c-boron monophosphide, Ge atom occupying a B lattice site (GeB); r2SCAN with HSE06 band edges + a hydrogenic model with r2SCAN's band mass (remark: this method missed its lab check); E(1+/0) - E$_{VBM}$: 1.91 eV; E$_{CBM}$ - E(1+/0): 0.06 eV